Simulation summary

ordered Mo₀.₂₅W₀.₇₅SSe in Pm, #6 was studied in HSE06+D3, where its onset of the high-absorption region (α ≥ 10/μm) equals 2.415 eV, its reflectivity at 589 nm equals 34.06 %, its refractive index at 589 nm equals 3.803, its k (589 nm) equals 0.018, its refractive index at 193 nm equals 2.612 and its k (193 nm) equals 2.009.
Within GAM, ordered Cd₂Si₀.₅Ge₀.₅Se₄ in Amm2, #38 is found to have an onset of the high-absorption region (α ≥ 10/μm) of 2.509 eV, a reflectivity at 589 nm of 25.65 %, a refractive index at 589 nm of 3.034, a k (589 nm) of 0.227, a refractive index at 193 nm of 1.945 and a k (193 nm) of 1.861.
Within PBEsol, AgLiCdSiSeS3 in P1 is found to have an onset of the high-absorption region (α ≥ 10/μm) of 2.858 eV, a reflectivity at 589 nm of 23.13 %, a refractive index at 589 nm of 2.848, a k (589 nm) of 0.120, a refractive index at 193 nm of 2.294 and a k (193 nm) of 1.697.
Within HSE06, Na₃AsS₄ (sodium tetrathioarsenate) in Pmn2₁, #31 is found to have an onset of the high-absorption region (α ≥ 10/μm) of 4.140 eV, a reflectivity at 589 nm of 10.24 %, a refractive index at 589 nm of 1.941, a k (589 nm) of 0.000, a refractive index at 193 nm of 2.236 and a k (193 nm) of 1.043.
Within r2SCAN, MgAg2SnSe4 in C2 is found to have an onset of the high-absorption region (α ≥ 10/μm) of 1.823 eV, a reflectivity at 589 nm of 29.62 %, a refractive index at 589 nm of 2.900, a k (589 nm) of 1.128, a refractive index at 193 nm of 2.105 and a k (193 nm) of 1.649.
CsCuTiSe₃ in P2₁/m, #11 was studied in HSE06, where its onset of the high-absorption region (α ≥ 10/μm) equals 1.804 eV, its reflectivity at 589 nm equals 32.74 %, its refractive index at 589 nm equals 3.268, its k (589 nm) equals 1.104, its refractive index at 193 nm equals 2.054 and its k (193 nm) equals 1.269.
HfZr₂SiC₄ in P3m1, #156 was studied in r2SCAN, where its onset of the high-absorption region (α ≥ 10/μm) equals 1.566 eV, its reflectivity at 589 nm equals 38.80 %, its refractive index at 589 nm equals 3.945, its k (589 nm) equals 1.155, its refractive index at 193 nm equals 1.915 and its k (193 nm) equals 2.075.
Within r2SCAN, Li4CaBi2 in C2/m is found to have an onset of the high-absorption region (α ≥ 10/μm) of 2.118 eV, a reflectivity at 589 nm of 39.02 %, a refractive index at 589 nm of 4.280, a k (589 nm) of 0.442, a refractive index at 193 nm of 0.818 and a k (193 nm) of 1.840.
K2NaLiAg4I8 in P222 was studied in PBE0, where its onset of the high-absorption region (α ≥ 10/μm) equals 4.602 eV, its reflectivity at 589 nm equals 10.31 %, its refractive index at 589 nm equals 1.946, its k (589 nm) equals 0.000, its refractive index at 193 nm equals 2.268 and its k (193 nm) equals 0.651.
PbTa₂V₂O₁₁ in R3̄m, #166 was studied in r2SCAN, where its onset of the high-absorption region (α ≥ 10/μm) equals 3.681 eV, its reflectivity at 589 nm equals 15.92 %, its refractive index at 589 nm equals 2.328, its k (589 nm) equals 0.000, its refractive index at 193 nm equals 1.994 and its k (193 nm) equals 1.411.
Within HSE06, CaAg₂SiS₄ in I222, #23 is found to have an onset of the high-absorption region (α ≥ 10/μm) of 3.400 eV, a reflectivity at 589 nm of 19.25 %, a refractive index at 589 nm of 2.563, a k (589 nm) of 0.006, a refractive index at 193 nm of 2.349 and a k (193 nm) of 1.598.
ordered AlTa₀.₅Nb₀.₅O₄ in P2, #3 was studied in mBJ, where its onset of the high-absorption region (α ≥ 10/μm) equals 4.556 eV, its reflectivity at 589 nm equals 12.46 %, its refractive index at 589 nm equals 2.091, its k (589 nm) equals 0.000, its refractive index at 193 nm equals 2.215 and its k (193 nm) equals 1.022.
Within r2SCAN, Ag₂ZnZrSe₄ in Fmm2, #42 is found to have an onset of the high-absorption region (α ≥ 10/μm) of 2.365 eV, a reflectivity at 589 nm of 30.43 %, a refractive index at 589 nm of 3.453, a k (589 nm) of 0.156, a refractive index at 193 nm of 1.907 and a k (193 nm) of 1.329.
Mg₂NF in I4₁/amd, #141 was studied in HSE06, where its onset of the high-absorption region (α ≥ 10/μm) equals 4.903 eV, its reflectivity at 589 nm equals 8.148 %, its refractive index at 589 nm equals 1.799, its k (589 nm) equals 0.000, its refractive index at 193 nm equals 2.094 and its k (193 nm) equals 0.301.
Ag₃PSe₄ in I4̄2m, #121 was studied in r2SCAN, where its onset of the high-absorption region (α ≥ 10/μm) equals 1.641 eV, its reflectivity at 589 nm equals 25.37 %, its refractive index at 589 nm equals 2.738, its k (589 nm) equals 0.837, its refractive index at 193 nm equals 1.954 and its k (193 nm) equals 1.500.
Within HSE06, ordered Cd₂Zr₀.₂₅Ti₀.₇₅O₄ in P2, #3 is found to have an onset of the high-absorption region (α ≥ 10/μm) of 4.236 eV, a reflectivity at 589 nm of 13.25 %, a refractive index at 589 nm of 2.145, a k (589 nm) of 0.000, a refractive index at 193 nm of 2.066 and a k (193 nm) of 0.976.
FeSi-type osmium monosilicide in P2₁3, #198 was studied in r2SCAN, where its onset of the high-absorption region (α ≥ 10/μm) equals 1.192 eV, its reflectivity at 589 nm equals 47.24 %, its refractive index at 589 nm equals 4.880 and its k (193 nm) equals 2.272.
Al₃PAs₂ in I4̄m2, #119 was studied in PBEsol, where its onset of the high-absorption region (α ≥ 10/μm) equals 2.798 eV, its reflectivity at 589 nm equals 31.64 %, its refractive index at 589 nm equals 3.571, its k (589 nm) equals 0.008, its refractive index at 193 nm equals 1.088 and its k (193 nm) equals 2.655.
AgBC₄N₄ (silver tetracyanoborate) in P4̄3m, #215 was studied in B1WC, where its onset of the high-absorption region (α ≥ 10/μm) equals 5.952 eV, its reflectivity at 589 nm equals 5.296 %, its refractive index at 589 nm equals 1.598, its k (589 nm) equals 0.000, its refractive index at 193 nm equals 1.856 and its k (193 nm) equals 0.672.
scheelite yttrium orthoniobate was studied in r2SCAN, where its onset of the high-absorption region (α ≥ 10/μm) equals 4.763 eV, its reflectivity at 589 nm equals 14.52 %, its refractive index at 589 nm equals 2.232, its k (589 nm) equals 0.000, its refractive index at 193 nm equals 2.517 and its k (193 nm) equals 0.821.
Mg₂AgGaS₄ in I4̄2m, #121 was studied in LDA, where its onset of the high-absorption region (α ≥ 10/μm) equals 3.029 eV, its reflectivity at 589 nm equals 21.95 %, its refractive index at 589 nm equals 2.762, its k (589 nm) equals 0.057, its refractive index at 193 nm equals 2.590 and its k (193 nm) equals 1.741.
Within r2SCAN, InCuSnS3 in Ama2 is found to have an onset of the high-absorption region (α ≥ 10/μm) of 1.670 eV, a reflectivity at 589 nm of 36.85 %, a refractive index at 589 nm of 3.575, a k (589 nm) of 1.310, a refractive index at 193 nm of 1.881 and a k (193 nm) of 2.188.
delafossite LaCuO₂ in R3̄m, #166 was studied in PBEsol, where its onset of the high-absorption region (α ≥ 10/μm) equals 2.829 eV, its reflectivity at 589 nm equals 18.78 %, its refractive index at 589 nm equals 2.530, its k (589 nm) equals 0.000, its refractive index at 193 nm equals 2.002 and its k (193 nm) equals 0.876.
Within RS-DDH, TeSeO₄ in Pmc2₁, #26 is found to have an onset of the high-absorption region (α ≥ 10/μm) of 5.721 eV, a reflectivity at 589 nm of 11.84 %, a refractive index at 589 nm of 2.050, a k (589 nm) of 0.000, a refractive index at 193 nm of 2.873 and a k (193 nm) of 1.071.
CuCl4 in C2/m was studied in HSE06+D3(BJ), where its onset of the high-absorption region (α ≥ 10/μm) equals 3.546 eV, its reflectivity at 589 nm equals 9.046 %, its refractive index at 589 nm equals 1.860, its k (589 nm) equals 0.000, its refractive index at 193 nm equals 1.567 and its k (193 nm) equals 0.425.
BeS (beryllium sulphide) in P4₂/mnm, #136 was studied in B3PW91, where its onset of the high-absorption region (α ≥ 10/μm) equals 6.813 eV, its reflectivity at 589 nm equals 14.01 %, its refractive index at 589 nm equals 2.196, its k (589 nm) equals 0.000, its refractive index at 193 nm equals 3.048 and its k (193 nm) equals 0.051.
Bi₂GeO₅ in Cmc2₁, #36 was studied in HSE06, where its onset of the high-absorption region (α ≥ 10/μm) equals 5.070 eV, its reflectivity at 589 nm equals 13.93 %, its refractive index at 589 nm equals 2.191, its k (589 nm) equals 0.000, its refractive index at 193 nm equals 2.586 and its k (193 nm) equals 1.451.
ordered Al₀.₅Ga₀.₅Te₀.₂₅Se₀.₂₅S₀.₅ in Cm, #8 was studied in rev-vdW-DF2, where its onset of the high-absorption region (α ≥ 10/μm) equals 2.528 eV, its reflectivity at 589 nm equals 28.87 %, its refractive index at 589 nm equals 3.317, its k (589 nm) equals 0.128, its refractive index at 193 nm equals 1.492 and its k (193 nm) equals 2.314.
Within LDA, a Hf-for-Zr substitution in ZrTeSe₄ in P2/m, #10 (1-in-4 replacement) is found to have an onset of the high-absorption region (α ≥ 10/μm) of 1.218 eV, a reflectivity at 589 nm of 47.34 %, a refractive index at 589 nm of 3.782, a k (589 nm) of 2.421, a refractive index at 193 nm of 1.232 and a k (193 nm) of 1.665.
Within r2SCAN0, CoAsP in P21/c is found to have an onset of the high-absorption region (α ≥ 10/μm) of 1.952 eV, a reflectivity at 589 nm of 48.37 %, a refractive index at 589 nm of 5.412, a k (589 nm) of 0.904, a refractive index at 193 nm of 1.986 and a k (193 nm) of 2.938.
Within HSE06, In₂AlPSbAs in Pm, #6 is found to have an onset of the high-absorption region (α ≥ 10/μm) of 2.200 eV, a reflectivity at 589 nm of 34.40 %, a refractive index at 589 nm of 3.799, a k (589 nm) of 0.366, a refractive index at 193 nm of 1.223 and a k (193 nm) of 2.553.
Within HSE06, LiAg₂PSe₄ in I4̄2m, #121 is found to have an onset of the high-absorption region (α ≥ 10/μm) of 2.819 eV, a reflectivity at 589 nm of 21.14 %, a refractive index at 589 nm of 2.699, a k (589 nm) of 0.079, a refractive index at 193 nm of 2.239 and a k (193 nm) of 1.316.